Relaxed structures from a DFT study of Bi on As's site at the Ga core of the Lomer edge dislocation in GaAs (F-43m)

They can include metastable forms and reference structures, such as a clean host or a free molecule. Learned potentials proposed many of the starting structures, and made any amorphous part.

The defect in the dipole's cell (As279BiGa280, charge +2), relaxed in r2SCAN:
560
Lattice="19.9079 -20.1493 -2.0116 19.9108 20.1493 1.9971 0 0 16.0337" pbc="T T T"
Ga 19.93 -18.004 -0.01
As 22.015 -16.564 -0.013
As 18.061 -16.505 -0.011
Ga 24.439 -12.287 -0.013
Ga 20.448 -12.249 -0.012
Ga 16.554 -12.135 -0.01
Ga 12.636 -11.969 -0.007
As 26.515 -10.884 -0.012
As 22.461 -10.814 -0.013
As 10.618 -10.663 -0.005
As 14.644 -10.669 -0.01
As 18.54 -10.749 -0.011
Ga 8.62 -6.669 0
Ga 12.607 -6.669 -0.009
Ga 16.516 -6.559 -0.01
Ga 20.389 -6.479 -0.011
Ga 24.391 -6.468 -0.011
Ga 28.476 -6.379 -0.011
Ga 32.581 -6.38 -0.012
As 10.616 -5.365 -0.004
As 6.714 -5.222 0
As 14.516 -5.221 -0.007
As 18.377 -5.039 -0.01
As 22.333 -5.025 -0.01
As 26.367 -4.974 -0.011
As 34.688 -4.975 -0.012
As 30.528 -4.854 -0.011
Ga 9.387 -1.239 -0.004
Ga 11.83 -1.242 -0.001
Ga 5.507 -0.852 -0.02
Ga 15.718 -0.852 -0.023
Ga 1.518 -0.745 -0.002
Ga 19.714 -0.745 -0.008
Ga 23.746 -0.698 -0.009
Ga 37.31 -0.697 -0.015
Ga 27.831 -0.618 -0.01
Ga 33.227 -0.618 -0.013
As 19.537 -19.403 1.995
Ga 18.291 -15.092 1.993
Ga 22.255 -15.143 1.992
As 20.328 -13.669 1.992
As 24.345 -13.74 1.992
As 16.478 -13.51 1.995
Ga 18.546 -9.357 1.993
Ga 22.468 -9.369 1.992
Ga 26.507 -9.393 1.993
Ga 10.617 -9.322 1.999
Ga 14.64 -9.325 1.994
As 8.605 -8.01 2.003
As 12.631 -8.01 1.996
As 16.591 -7.927 1.994
As 20.486 -7.9 1.994
As 24.473 -7.927 1.993
As 28.516 -7.875 1.993
Ga 10.606 -4.035 1.999
Ga 6.826 -3.861 2.005
Ga 14.395 -3.859 1.995
Ga 18.182 -3.631 1.995
Ga 22.149 -3.596 1.995
Ga 26.234 -3.519 1.994
Ga 34.823 -3.52 1.992
Ga 30.53 -3.361 1.993
As 8.783 -2.519 1.997
As 12.438 -2.52 2.005
As 5.092 -2.224 2.001
As 16.135 -2.223 1.999
As 20.067 -2.148 1.997
As 24.074 -2.115 1.995
As 36.98 -2.115 1.989
As 28.232 -2.02 1.994
As 32.824 -2.02 1.991
Ga 7.999 1.806 1.998
Ga 13.225 1.801 2.003
Ga 4.011 2.093 2
Ga 17.218 2.091 2
Ga 21.214 2.143 1.998
Ga 25.143 2.208 1.997
Ga 35.915 2.21 1.988
Ga 28.798 2.689 1.993
Ga 32.26 2.689 1.992
Bi 10.615 2.985 2.001
As 6.178 3.464 1.997
As 15.051 3.458 2.005
As 19.127 3.581 2.002
As 23.085 3.641 2
As 26.777 3.942 1.995
As 34.28 3.943 1.99
As 30.529 4.288 1.992
Ga 8.605 7.722 2
Ga 12.631 7.721 2.001
Ga 16.703 7.859 2.003
Ga 20.696 7.896 2.002
Ga 24.592 8.013 1.998
Ga 28.511 8.18 1.994
As 10.618 9.244 2
As 14.629 9.263 2.001
As 18.682 9.33 2.002
As 22.605 9.397 2
As 26.504 9.479 1.998
Ga 24.625 13.587 1.999
Ga 16.756 13.679 2
Ga 20.755 13.668 1.999
As 18.812 15.122 1.998
As 22.766 15.107 1.997
Ga 19.943 -18.003 3.998
As 22.037 -16.566 3.996
As 18.069 -16.506 3.997
Ga 24.437 -12.285 3.997
Ga 20.447 -12.248 3.997
Ga 16.554 -12.135 3.999
Ga 12.636 -11.969 4.001
As 26.507 -10.873 4.004
As 22.459 -10.813 3.996
As 10.619 -10.663 4.003
As 14.643 -10.669 3.998
As 18.539 -10.748 3.998
Ga 8.62 -6.669 4.007
Ga 12.607 -6.669 3.999
Ga 16.516 -6.559 3.998
Ga 20.389 -6.479 3.998
Ga 24.391 -6.468 3.997
Ga 28.475 -6.378 3.998
Ga 32.581 -6.379 3.998
As 10.617 -5.365 4.004
As 6.714 -5.222 4.007
As 14.516 -5.221 4
As 18.377 -5.039 4
As 22.333 -5.025 3.999
As 26.366 -4.973 3.998
As 34.688 -4.974 3.996
As 30.528 -4.854 3.997
Ga 9.387 -1.239 4.003
Ga 11.831 -1.242 4.005
Ga 5.507 -0.852 4.023
Ga 15.718 -0.852 4.02
Ga 1.519 -0.745 4.007
Ga 19.714 -0.745 4.002
Ga 23.746 -0.698 4
Ga 37.31 -0.697 3.994
Ga 27.831 -0.618 3.998
Ga 33.227 -0.617 3.995
As 7.683 0.478 4.032
As 13.543 0.474 4.041
As 3.651 0.687 4.006
As 17.58 0.685 4.006
As 21.606 0.745 4.003
As 25.636 0.823 4.001
As 35.421 0.824 3.993
As 29.286 1.352 3.997
As 31.772 1.353 3.996
Ga 6.398 4.904 4.008
Ga 14.832 4.9 4.013
Ga 18.886 5.003 4.006
Ga 22.854 5.054 4.004
Ga 26.683 5.312 3.999
Ga 34.375 5.314 3.994
Ga 30.53 5.586 3.996
As 8.566 6.235 4.024
As 12.667 6.234 4.026
As 16.796 6.404 4.009
As 20.816 6.475 4.007
As 24.669 6.638 4.003
As 28.52 6.847 3.999
As 32.538 6.848 3.994
Ga 10.619 10.747 4.007
Ga 14.64 10.755 4.005
Ga 18.676 10.776 4.006
Ga 22.598 10.789 4.005
Ga 26.504 10.824 4.002
As 16.673 12.219 4.004
As 20.658 12.246 4.004
As 24.553 12.22 4.003
As 12.63 12.273 4.005
Ga 22.958 16.516 4.002
Ga 18.997 16.552 4.002
As 21.076 18 4
Ga 10.616 4.713 4.116
As 19.545 -19.401 6.003
Ga 18.294 -15.092 6.002
Ga 22.26 -15.142 6.001
As 20.331 -13.671 6
As 24.349 -13.741 6
As 16.479 -13.51 6.003
Ga 18.546 -9.357 6.002
Ga 22.468 -9.368 6.001
Ga 26.503 -9.387 6.006
Ga 10.617 -9.322 6.007
Ga 14.64 -9.325 6.002
As 8.606 -8.01 6.012
As 12.631 -8.01 6.004
As 16.59 -7.927 6.002
As 20.485 -7.899 6.003
As 24.47 -7.924 6.004
As 28.516 -7.874 6.003
Ga 10.607 -4.037 6.009
Ga 6.828 -3.863 6.013
Ga 14.393 -3.861 6.003
Ga 18.186 -3.636 6.009
Ga 22.148 -3.595 6.003
Ga 26.234 -3.519 6.002
Ga 34.823 -3.519 6
Ga 30.53 -3.36 6.001
As 8.784 -2.521 6.005
As 12.438 -2.522 6.013
As 5.089 -2.232 6.023
As 16.138 -2.23 6.021
As 20.066 -2.148 6.006
As 24.073 -2.114 6.004
As 36.981 -2.115 5.998
As 28.232 -2.019 6.002
As 32.825 -2.019 6
Ga 8.168 1.904 6.011
Ga 13.053 1.903 6.016
Ga 4.042 2.092 6.008
Ga 17.187 2.088 6.008
Ga 21.2 2.144 6.006
Ga 25.138 2.208 6.005
Ga 35.92 2.21 5.996
Ga 28.796 2.689 6.001
Ga 32.262 2.689 6
As 10.615 3.106 6.046
As 6.231 3.461 6.01
As 14.999 3.455 6.017
As 19.104 3.579 6.011
As 23.076 3.64 6.008
As 26.774 3.941 6.003
As 34.283 3.942 5.998
As 30.529 4.287 6
Ga 8.59 7.736 6.02
Ga 12.646 7.736 6.021
Ga 16.706 7.861 6.013
Ga 20.697 7.897 6.011
Ga 24.592 8.013 6.007
Ga 28.511 8.18 6.003
As 10.618 9.244 6.013
As 14.638 9.274 6.016
As 18.684 9.331 6.011
As 22.606 9.397 6.009
As 26.504 9.479 6.006
Ga 24.625 13.587 6.008
Ga 16.756 13.68 6.008
Ga 20.755 13.668 6.008
As 18.812 15.122 6.006
As 22.766 15.107 6.007
Ga 19.946 -18.002 8.007
As 22.041 -16.565 8.004
As 18.071 -16.506 8.006
Ga 24.439 -12.285 8.004
Ga 20.449 -12.249 8.005
Ga 16.554 -12.135 8.006
Ga 12.636 -11.969 8.009
As 26.514 -10.882 8.005
As 22.461 -10.814 8.004
As 10.619 -10.664 8.011
As 14.644 -10.67 8.006
As 18.54 -10.749 8.006
Ga 8.62 -6.67 8.017
Ga 12.606 -6.67 8.008
Ga 16.515 -6.56 8.006
Ga 20.389 -6.48 8.008
Ga 24.388 -6.464 8.006
Ga 28.475 -6.376 8.006
Ga 32.581 -6.377 8.006
As 10.616 -5.365 8.014
As 6.715 -5.224 8.016
As 14.515 -5.222 8.009
As 18.377 -5.041 8.012
As 22.331 -5.023 8.008
As 26.365 -4.972 8.006
As 34.689 -4.973 8.005
As 30.528 -4.852 8.006
Ga 9.391 -1.245 8.011
Ga 11.827 -1.247 8.015
Ga 5.537 -0.828 8.016
Ga 15.687 -0.827 8.013
Ga 1.527 -0.744 8.015
Ga 19.705 -0.744 8.01
Ga 23.742 -0.697 8.008
Ga 37.315 -0.696 8.002
Ga 27.829 -0.618 8.007
Ga 33.229 -0.617 8.004
As 7.737 0.517 8.012
As 13.489 0.513 8.02
As 3.665 0.692 8.014
As 17.566 0.69 8.014
As 21.598 0.747 8.011
As 25.632 0.823 8.01
As 35.425 0.824 8.001
As 29.286 1.352 8.005
As 31.772 1.353 8.005
Ga 10.617 4.63 8.034
Ga 6.407 4.91 8.013
Ga 14.824 4.905 8.018
Ga 18.881 5.003 8.014
Ga 22.852 5.054 8.012
Ga 26.682 5.312 8.008
Ga 34.376 5.313 8.002
Ga 30.53 5.585 8.005
As 8.583 6.213 8.014
As 12.651 6.212 8.016
As 16.792 6.403 8.017
As 20.813 6.473 8.015
As 24.667 6.637 8.011
As 28.52 6.847 8.007
As 32.539 6.847 8.002
Ga 10.619 10.749 8.015
Ga 14.643 10.761 8.018
Ga 18.677 10.777 8.015
Ga 22.598 10.789 8.013
Ga 26.505 10.824 8.011
As 16.676 12.223 8.015
As 20.659 12.246 8.013
As 24.554 12.22 8.011
As 12.63 12.275 8.014
Ga 22.954 16.511 8.015
Ga 18.998 16.553 8.01
As 21.077 18.001 8.009
As 19.545 -19.401 10.011
Ga 18.294 -15.092 10.01
Ga 22.26 -15.142 10.009
As 20.331 -13.671 10.008
As 24.349 -13.741 10.007
As 16.479 -13.51 10.011
Ga 18.546 -9.357 10.01
Ga 22.469 -9.37 10.008
Ga 26.503 -9.387 10.005
Ga 10.617 -9.323 10.015
Ga 14.64 -9.326 10.01
As 8.606 -8.011 10.02
As 12.631 -8.012 10.012
As 16.59 -7.928 10.011
As 20.486 -7.902 10.01
As 24.47 -7.924 10.008
As 28.516 -7.874 10.008
Ga 10.607 -4.034 10.016
Ga 6.829 -3.864 10.022
Ga 14.392 -3.862 10.012
Ga 18.177 -3.627 10.012
Ga 22.145 -3.595 10.012
Ga 26.233 -3.518 10.011
Ga 34.825 -3.519 10.009
Ga 30.53 -3.36 10.01
As 8.782 -2.52 10.014
As 12.44 -2.521 10.022
As 5.103 -2.219 10.018
As 16.124 -2.217 10.016
As 20.062 -2.146 10.014
As 24.07 -2.114 10.013
As 36.984 -2.114 10.007
As 28.231 -2.019 10.011
As 32.825 -2.019 10.008
Ga 8.182 1.903 10.015
Ga 13.04 1.901 10.02
Ga 4.051 2.096 10.017
Ga 17.178 2.093 10.017
Ga 21.197 2.145 10.015
Ga 25.136 2.209 10.014
Ga 35.922 2.211 10.005
Ga 28.796 2.689 10.01
Ga 32.262 2.689 10.009
As 10.615 3.096 10.018
As 6.24 3.461 10.014
As 14.99 3.455 10.021
As 19.101 3.579 10.019
As 23.074 3.64 10.017
As 26.774 3.941 10.012
As 34.284 3.942 10.007
As 30.529 4.287 10.009
Ga 8.601 7.72 10.017
Ga 12.635 7.719 10.018
Ga 16.703 7.86 10.019
Ga 20.695 7.896 10.018
Ga 24.591 8.012 10.015
Ga 28.511 8.179 10.011
As 10.618 9.241 10.017
As 14.63 9.265 10.018
As 18.682 9.33 10.019
As 22.605 9.396 10.017
As 26.504 9.479 10.014
Ga 24.627 13.586 10.016
Ga 16.759 13.684 10.017
Ga 20.755 13.667 10.018
As 18.815 15.125 10.015
As 22.766 15.105 10.018
Ga 19.943 -18.003 12.015
As 22.037 -16.565 12.012
As 18.069 -16.506 12.014
Ga 24.437 -12.285 12.011
Ga 20.447 -12.248 12.012
Ga 16.554 -12.135 12.015
Ga 12.636 -11.969 12.018
As 26.507 -10.874 12.007
As 22.46 -10.814 12.012
As 10.619 -10.663 12.02
As 14.643 -10.669 12.015
As 18.539 -10.748 12.014
Ga 8.62 -6.67 12.024
Ga 12.606 -6.671 12.015
Ga 16.515 -6.56 12.015
Ga 20.39 -6.481 12.013
Ga 24.391 -6.468 12.014
Ga 28.475 -6.379 12.013
Ga 32.581 -6.379 12.013
As 10.616 -5.366 12.02
As 6.715 -5.224 12.025
As 14.515 -5.222 12.018
As 18.377 -5.042 12.012
As 22.333 -5.025 12.015
As 26.366 -4.973 12.014
As 34.689 -4.974 12.013
As 30.528 -4.854 12.014
Ga 9.391 -1.245 12.021
Ga 11.827 -1.247 12.024
Ga 5.537 -0.828 12.021
Ga 15.688 -0.827 12.018
Ga 1.528 -0.744 12.024
Ga 19.705 -0.744 12.018
Ga 23.742 -0.697 12.017
Ga 37.315 -0.696 12.01
Ga 27.829 -0.618 12.015
Ga 33.229 -0.617 12.012
As 7.737 0.517 12.016
As 13.489 0.513 12.024
As 3.665 0.692 12.02
As 17.566 0.69 12.021
As 21.598 0.747 12.019
As 25.633 0.823 12.018
As 35.425 0.825 12.009
As 29.286 1.352 12.014
As 31.772 1.353 12.013
Ga 10.617 4.63 12.001
Ga 6.407 4.91 12.017
Ga 14.824 4.905 12.022
Ga 18.881 5.003 12.023
Ga 22.852 5.055 12.02
Ga 26.682 5.312 12.016
Ga 34.376 5.314 12.011
Ga 30.53 5.586 12.013
As 8.583 6.213 12.019
As 12.651 6.212 12.02
As 16.792 6.403 12.024
As 20.813 6.473 12.023
As 24.667 6.637 12.019
As 28.52 6.847 12.015
As 32.539 6.848 12.011
Ga 10.619 10.749 12.02
Ga 14.643 10.761 12.017
Ga 18.676 10.776 12.022
Ga 22.598 10.789 12.021
Ga 26.504 10.823 12.019
As 16.675 12.223 12.019
As 20.658 12.244 12.02
As 24.554 12.219 12.02
As 12.63 12.275 12.02
Ga 22.963 16.52 12.019
Ga 19 16.554 12.02
As 21.081 18.003 12.017
As 19.537 -19.403 14.019
Ga 18.291 -15.092 14.018
Ga 22.255 -15.143 14.017
As 20.328 -13.67 14.016
As 24.346 -13.74 14.015
As 16.478 -13.51 14.019
Ga 18.546 -9.357 14.018
Ga 22.468 -9.369 14.017
Ga 26.506 -9.393 14.017
Ga 10.617 -9.322 14.024
Ga 14.64 -9.325 14.019
As 8.605 -8.01 14.029
As 12.631 -8.01 14.021
As 16.591 -7.927 14.02
As 20.486 -7.9 14.018
As 24.473 -7.928 14.018
As 28.516 -7.876 14.018
Ga 10.606 -4.037 14.024
Ga 6.828 -3.863 14.03
Ga 14.393 -3.862 14.02
Ga 18.186 -3.636 14.015
Ga 22.149 -3.596 14.02
Ga 26.234 -3.52 14.019
Ga 34.823 -3.52 14.017
Ga 30.53 -3.361 14.018
As 8.784 -2.521 14.023
As 12.438 -2.522 14.031
As 5.089 -2.232 14.013
As 16.138 -2.231 14.011
As 20.066 -2.148 14.021
As 24.073 -2.115 14.02
As 36.981 -2.115 14.014
As 28.232 -2.02 14.019
As 32.824 -2.019 14.016
Ga 8.168 1.904 14.019
Ga 13.053 1.903 14.024
Ga 4.042 2.091 14.027
Ga 17.187 2.089 14.026
Ga 21.201 2.145 14.024
Ga 25.138 2.209 14.022
Ga 35.92 2.211 14.013
Ga 28.796 2.689 14.018
Ga 32.262 2.689 14.017
As 10.614 3.106 13.989
As 6.231 3.461 14.019
As 14.999 3.455 14.026
As 19.104 3.579 14.027
As 23.076 3.64 14.025
As 26.774 3.942 14.02
As 34.283 3.943 14.015
As 30.529 4.287 14.017
Ga 8.59 7.736 14.014
Ga 12.646 7.736 14.015
Ga 16.705 7.86 14.026
Ga 20.697 7.897 14.026
Ga 24.592 8.013 14.023
Ga 28.511 8.179 14.019
As 10.618 9.244 14.022
As 14.638 9.274 14.019
As 18.684 9.33 14.027
As 22.606 9.397 14.025
As 26.504 9.479 14.023
Ga 24.626 13.586 14.024
Ga 16.756 13.68 14.025
Ga 20.754 13.666 14.023
As 18.812 15.122 14.023
As 22.766 15.105 14.019
Ga 10.616 4.713 15.919
As 7.683 0.478 15.995
As 13.544 0.473 16.003
As 3.65 0.687 16.028
As 17.581 0.685 16.029
As 21.606 0.745 16.027
As 25.636 0.823 16.026
As 35.421 0.824 16.017
As 29.286 1.352 16.022
As 31.772 1.353 16.021
Ga 6.398 4.904 16.022
Ga 14.832 4.9 16.026
Ga 18.886 5.003 16.031
Ga 22.854 5.054 16.029
Ga 26.683 5.312 16.024
Ga 34.375 5.314 16.019
Ga 30.53 5.586 16.021
As 8.566 6.235 16.009
As 12.667 6.234 16.011
As 16.796 6.403 16.032
As 20.816 6.474 16.031
As 24.669 6.638 16.027
As 28.52 6.847 16.024
As 32.538 6.848 16.019
Ga 10.619 10.747 16.027
Ga 14.64 10.755 16.03
Ga 18.676 10.776 16.031
Ga 22.598 10.789 16.03
Ga 26.504 10.824 16.027
As 16.673 12.219 16.03
As 20.658 12.246 16.029
As 24.554 12.219 16.029
As 12.63 12.273 16.029
Ga 22.954 16.511 16.022
Ga 18.997 16.552 16.027
As 21.076 18 16.024
